r²SCAN gives shandite (Ni3Pb2S2) a states at the Fermi level per eV per atom of its element (Ni 3d) of 0.69, a states at the Fermi level per eV per atom of its element (Pb 6s) of 0.090, a states at the Fermi level per eV per atom of its element (Pb 6p) of 0.12 and a states at the Fermi level per eV per atom of its element (S 3p) of 0.25.

HSE06 predicts that Pr4(SeO3)2(SeO4)F6 (C2/c) (remark: 4f levels left out) has a theoretical band gap of 5.87 eV.

r²SCAN gives Ba2SrLaO4 (P2/m, No. 10) an elastic constant (C11) of 156 GPa, an elastic constant (C12) of 56.6 GPa, an elastic constant (C13) of 62.0 GPa, an elastic constant (C22) of 158 GPa, an elastic constant (C23) of 63.3 GPa and an elastic constant (C33) of 149 GPa.

r2SCAN+rVV10 gives C19H16F4O (P-1) a nearest neighbours (C–H) of 1.08 Å, a nearest neighbours (C–C) of 1.21 Å, a nearest neighbours (C–F) of 1.33 Å and a nearest neighbours (C–O) of 1.33 Å.

HSE06 predicts that strontium sulfate (Cmcm, No. 63) has a theoretical band gap of 7.72 eV.

r²SCAN predicts that ScCu6Si2 (P4/mmm, No. 123) has a colour CIELAB (L*) of 75, a colour CIELAB (a*) of 12, a colour CIELAB (b*) of 0.00 and a colour CIELAB (C*) of 12.

r2SCAN+rVV10 predicts that Ag2SnSe2S (Cmc2_1, No. 36) has a field gradient Vzz (Ag) of 4.44 ×10²¹ V/m², a field gradient's asymmetry (Ag) of 0.53, a field gradient Vzz (Sn) of -14.4 ×10²¹ V/m², a field gradient's asymmetry (Sn) of 0.54, a field gradient Vzz (Se) of 30.5 ×10²¹ V/m² and a field gradient's asymmetry (Se) of 0.01.

r2SCAN+rVV10 predicts that KUOS2 (P2_1/m, No. 11) has a field gradient Vzz (K) of 1.55 ×10²¹ V/m², a field gradient's asymmetry (K) of 0.08, a quadrupole coupling size (K) of 2.26 MHz, a highest NQR line (K) of 1.13 MHz, a field gradient Vzz (O) of -0.96 ×10²¹ V/m² and a field gradient's asymmetry (O) of 0.06.

r²SCAN predicts that Ca2CeZrAs4 (P2/m) has a mean Bader basin volume (Ca) of 14.1 Å³, a mean Bader basin volume (Ce) of 19.9 Å³, a mean Bader basin volume (Zr) of 15.0 Å³ and a mean Bader basin volume (As) of 33.9 Å³.

r2SCAN+rVV10 predicts that GeVSe3 (P-1, No. 2) has a largest spin moment within a sphere of 1.81 μB.

r2SCAN shifted to the HSE06 gap gives K2BiPuO6 (Fm-3m, No. 225) a refractive index at long wavelengths of 2.60, an electronic permittivity of 6.75, a refractive index at 589 nm of 3.09, an onset of direct absorption at 1 per μm of 2.22 eV, a theoretical onset above band gap of 0.29 eV and an onset of direct absorption at 10 per μm of 2.71 eV.

r2SCAN+U gives Na2PuO3 (C2/c) an energy above hull of 0.0 meV/atom and a density of 6.67 g/cm³.